Simulation summary

Calculations on an I atom (bonded to 3 Ir of the surface; one of 2 alike) of reacted SiH2I2 (split into SiH (on Ir), H (on Ir) and 2 × I (on Ir)) on bare Ir(111) (coverage 0.98 per nm²) with RPBE ΔSCF on r²SCAN+rVV10 geometries (remark: its lab check passed, but had no case like this; other products may be lower) yield an I 3d5/2 core-level binding energy relative to EF (calibrated against one experimental peak) of 619.92 eV.

With r²SCAN on r²SCAN+rVV10 geometries, we obtain for a Hf atom (in Cl2HHfO; bonded to O and 2 Cl, and to 2 O of the surface) of the adsorbed product of the step O-HfCl3* + H2O → O-HfCl2(OH)* + HCl (earlier: HfCl4 binds at O-H and loses Cl as HCl) on amorphous HfO2 with 6.7 OH groups/nm² (coverage 0.84 per nm²) (remark: one small patch, and a learned potential made the glass; the product may have lower forms) a ground-state Bader charge of Hf of 2.49 e, a final-state Bader charge of Hf, including the core-hole charge of 2.59 e and a ΔN_Bader of the adsorbate (core-hole state minus ground state, overestimates charge transfer) of 0.43.

With DD-r²SCAN, we obtain for platinum incorporated on the hafnium sublattice in HZO (space group Pc, no. 7) (an ordered alloy, in its lowest form at each charge) (remark: not checked against measurements) a (+/0) charge transition level above the VBM of 1.37 eV, a d(ET − EV)/dp, +1/0 level of -6 meV/GPa and a pressure dependence of the (+1/0) level depth below EC, d(EC − ET)/dP of 19 meV/GPa.

Calculations on an O atom (bonded to 2 In, 1 Ga and 1 Zn; 3.48 Å from the defect) at an O vacancy (charge 0; the missing O was bonded to 3 In; nearest metals In at 1.9 Å, In at 2.0 Å, In at 3.0 Å, Zn at 3.3 Å and In at 3.6 Å) in low-density amorphous InGaZnO4 (4.75 g/cm³) with HSE06 on r²SCAN geometries (remark: such values missed their lab check; a learned potential made the glass) yield an electric quadrupole coupling constant C_Q of the O-17 nucleus of -3.81 MHz.

With rev-vdW-DF2, we obtain for a substitutional Mg atom in the top layer of Ti(0001) (remark: this method missed its lab check on pure metals; magnetic, but relaxed without spin; run without spin, though it may be magnetic) a ΔE_sub (Mg from Mg(s), Ti to Ti(s)) of -0.45 eV.

Calculations on the reaction Mg-O-H* + Hf(NMe2)4 → Mg-O-Hf(NMe2)3* + HNMe2 (next cycle's ligand exchange; following O-H* + MgCp2 → O-Mg(C5H5)* + CpH and then O-Mg(C5H5)* + H2O → O-Mg(OH)* + CpH; the grafted Mg is bonded to two O and one OH of the surface) on SiO2(101) surface (α-cristobalite) bearing 4.9 OH/nm² as single silanols (1.63 nm² cell) with r²SCAN+rVV10 (remark: this method missed its lab check on barriers; a barrierless path may exist; a lower path may exist; the reference surface relaxed to a lower form) yield a saddle-point energy relative to the separated reactants of -1.18 eV, a reverse barrier from the adsorbed products of 1.14 eV and an Ea,overall incl. desorption (largest energy increase from any state to a later one) of 1.26 eV.

With r²SCAN-D4//PBE0-D3(BJ), we obtain for the gas-phase reaction BiH2(NHMe) → BiH3 + HN=CH2 (remark: not checked against measurements) a single-step barrier height in enthalpy at 298 K of 268.3 kJ mol⁻¹.

With r2SCAN, we obtain for an O atom (bonded to 1 Ga and 2 Zn; 2.86 Å from the defect) at an O vacancy holding one H (charge +1; as H on metal; the missing O was bonded to 1 In and 3 Zn; nearest metals Zn at 1.8 Å, In at 2.1 Å, Zn at 2.3 Å, Zn at 2.5 Å and Zn at 3.6 Å) in amorphous 1:1:2 indium-gallium-zinc oxide (remark: such values missed their lab check; a learned potential made the glass) an electric quadrupole coupling constant C_Q of the O-17 nucleus of 5.30 MHz and an EFG asymmetry parameter η of 0.44.

With LAK on r²SCAN geometries, we obtain for an O atom (bonded to 3 In; 1.87 Å from the defect) at interstitial H (charge -1; as a hydroxyl; nearest metals Ga at 2.3 Å, In at 2.4 Å, In at 2.6 Å, Zn at 2.7 Å and In at 2.7 Å) in amorphous 4:1:1 indium-gallium-zinc oxide (remark: such values missed their lab check; a learned potential made the glass; metals trap two of the electrons, and in HSE06 such forms are almost never as stable as charge +1) an electric quadrupole coupling constant C_Q of the O-17 nucleus of 3.22 MHz.

Calculations on interstitial molybdenum in silicon with r²SCAN with HSE06 band edges (remark: a lower state may be missing) yield a zero-phonon line for electron capture in charge state +1 of 0.77 eV, a lattice relaxation energy for electron capture by the +1 charge state of 0.08 eV, a mean phonon energy Eph for capture of an electron by the +1 charge state of 38 meV, a lower bound on the Huang–Rhys factor S for electron capture in charge state +1 of 2.1, a classical electron capture barrier for charge state +1 of 1.48 eV and a 300 K emission peak width (FWHM) for capture of a CBM electron by the +1 charge state of 0.17 eV.

Calculations on chlorine incorporated on the nitrogen sublattice in aluminum nitride (charge -1, spin 1/2, about Cs symmetry, nucleus: N with 4 Al at 1.88 to 1.99 Å, 1.99 Å from the atom with the most spin, mean of 2 alike) with r²SCAN on HSE06 geometries yield a ¹⁴N quadrupole coupling constant e²qQ/h of -0.34 MHz and a net spin within the atom's Voronoi cell of 0.031 electrons.

With HSE06 on r²SCAN geometries, we obtain for an O atom (bonded to 2 In and 1 Ga; 3.13 Å from the defect) at an O vacancy holding two H (charge +2; as one H on metal and a hydroxyl; the missing O was bonded to 3 In; nearest metals In at 1.8 Å, In at 2.3 Å, In at 2.3 Å, In at 3.2 Å and In at 3.6 Å) in amorphous 10:1:1 indium-gallium-zinc oxide (remark: such values missed their lab check; a learned potential made the glass) an electric quadrupole coupling constant C_Q of the O-17 nucleus of 4.91 MHz.

Calculations on Al on Cu's site in Cu (space group Fm-3m) with RPBE (remark: the same calculation in PBEsol missed its lab check) yield a defect relaxation volume of 2.3 Å³, a slope of the defect formation energy versus biaxial strain in the (111) plane (tensile positive) of -24 meV/% and a formation energy change per unit tensile strain under [100] uniaxial stress of -3 meV/%.

Calculations on gaseous CHF2I⁺ (doublet, cation of: difluoroiodomethane) with ωB97X-D3(BJ) yield a Hirshfeld atomic spin population of each F of 0.00 and an integrated spin density on the I atom (Hirshfeld partitioning) of 1.00.

With r²SCAN+rVV10, we obtain for MgCp2 adsorbed on bare bixbyite Y2O3(111) (coverage 0.52 per nm², intact) (remark: partly dissociated, with a bond stretched by over 18%) a surface distortion energy of 0.52 eV, a ΔE_def of the adsorbate of 1.68 eV, a ΔE_int of the deformed adsorbate and slab of -4.47 eV and an Ec^nl contribution to E_ads of -0.55 eV.

With r2SCAN, we obtain for an In atom (neighbours O at 2.11, 2.12, 2.14, 2.17 and 2.27 Å; nearest metal Ga at 3.04 Å; 2.3 Å from the defect) at an O vacancy (charge +1; the missing O was bonded to 1 In, 2 Ga and 1 Zn; nearest metals Ga at 1.8 Å, Ga at 2.3 Å, In at 2.3 Å, Zn at 2.8 Å and Ga at 3.4 Å) in amorphous 2:3:1 indium-gallium-zinc oxide (remark: a learned potential made the glass; this form is never the stable one in HSE06) a local s spin magnetization inside the PAW sphere of 0.023 electrons, a np↑ − np↓ within the atomic PAW sphere of 0.026 electrons and a d spin density integrated over the atom's PAW sphere of 0.011 electrons.

With rev-vdW-DF2//r²SCAN+rVV10, we obtain for the ligand transfer O* + BF3 → O-BF2* + F*, which hands F to a top Mo atom (originally bonded to 6 O) on bare α-MoO3(010) (1.29 nm² cell) (remark: not checked against measurements; a structure isn't fully relaxed; the slab may be too thin) an energy of reaction, separated reactants to product of 0.62 eV.

Calculations on H atom loss from gaseous GaHBr to form GaBr with CCSD(T)//ωB97X-D3(BJ) (remark: not checked against measurements) yield a 0 K bond dissociation energy of 0.96 eV.

Calculations on oxygen trapped by the aluminum vacancy in purple gold (space group Fm-3m, no. 225) (O next to 3 Al, one Au atom moved from its own site to a site of Al) with r2SCAN yield a nearest O–Al separation of 1.81 angstrom and an O–vacancy distance (vacancy on the nearest ideal Au site) of 1.38 angstrom.

Calculations on the electron-induced fragmentation of gas-phase CoS into S⁺, a neutral cobalt atom and 2 outgoing electrons with r²SCAN-D4//ωB97X-D3(BJ) (remark: not checked against measurements; the double hybrid and the other functionals disagree) yield a thermodynamic threshold energy at 0 K of 14.32 eV.

With ωB97M-V//ωB97X-D3(BJ), we obtain for gaseous BiI3 (name: bismuth triiodide) (remark: not checked against measurements; probably a little low, as the bonds to iodine come out too short) a vertical electron affinity EA_v of 1.73 eV and a vertical detachment energy (VDE) of the anion of 3.85 eV.

Calculations on a surface Ru atom (bonded to 9 Ru, and to Cl of the adsorbate; 1.2 Å below the adsorbate-free surface's top heavy atom; one of 3 alike) beside intact adsorbed TiCl4 on Ru(0001) slab with an ordered (2×2) overlayer of O adatoms in threefold hcp positions (¼ monolayer) (coverage 0.99 per nm²) with RPBE ΔSCF on r²SCAN+rVV10 geometries (remark: its lab check passed, but had no case like this; partly dissociated, with a bond stretched by over 18%; at best metastable, as a reacted form is lower; a bond of the surface opens) yield a Ru 3d5/2 core-level binding energy relative to EF (calibrated against one experimental peak) of 279.75 eV and a Ru 3d5/2 CLS relative to the substrate component of -0.24 eV.

Calculations on polar orthorhombic (Pca21) ZrO2 with Ca on 3.12% of the cation sites and compensating vacancies on 1.56% of the O sites ((111) film at -2% biaxial strain, one quasi-random Zr31CaO63 cell, uniform polarization reversal with oxygen crossing the cation planes, through Pbcm) with LDA (remark: the same calculation in r2SCAN+rVV10 missed its lab check; real films switch at far lower fields) yield an intrinsic coercive field from max. dE/dP along the path, forward switching of 14.4 MV/cm and an intrinsic coercive field from max. dE/dP along the path, backward switching of 16.9 MV/cm.

Calculations on an O atom (bonded to 1 In and 3 Zn at 1.94 to 2.22 Å) in amorphous In-Zn oxide (In:Zn = 1:2) (defect-free, quenched sample 2) with LAK on r²SCAN geometries (remark: such values missed their lab check; a learned potential made the glass) yield an electric quadrupole coupling constant C_Q of the O-17 nucleus of 1.65 MHz.